Calculations on Pb5ZnSe2Te4 (space group #156) with PET-OMAD-S (machine-learned potential) (remark: without LO-TO splitting) yield a highest phonon wavenumber at q = 0 (without LO–TO splitting) of 184 cm^-1.

With HSE06, we obtain for In3GaN2As2 (space group #38) (remark: without LO-TO splitting) a highest phonon wavenumber at q = 0 (without LO–TO splitting) of 471 cm^-1.

Calculations on D019 WIr3 (space group #194) with PET-OMat-S (machine-learned potential) (remark: without LO-TO splitting) yield a highest phonon wavenumber at q = 0 (without LO–TO splitting) of 197 cm^-1.

With PET-MAD-S 1.6 (machine-learned potential), we obtain for Ta3ZrC4 (space group P-6m2) (remark: without LO-TO splitting) a highest phonon wavenumber at q = 0 (without LO–TO splitting) of 682 cm^-1.

With Stillinger-Weber (force field), we obtain for CdHgSeTe (space group #6) (-1.6% strain applied along the [001] axis) (remark: without LO-TO splitting) a highest phonon wavenumber at q = 0 (without LO–TO splitting) of 234 cm^-1.

With r²SCAN, we obtain for Y3AgGa2 (space group P4/mmm) (on the lattice of Sc3AgGa2) (remark: without LO-TO splitting) a highest phonon wavenumber at q = 0 (without LO–TO splitting) of 212 cm^-1.

Calculations on TiNb2Al9 (space group #69) (at 5 GPa) with PET-OMat-S (machine-learned potential) (remark: without LO-TO splitting) yield a highest phonon wavenumber at q = 0 (without LO–TO splitting) of 399 cm^-1.

With PET-OMat-S (machine-learned potential), we obtain for Cs4Cd2SnSi (space group #38) (remark: without LO-TO splitting) a highest phonon wavenumber at q = 0 (without LO–TO splitting) of 265 cm^-1.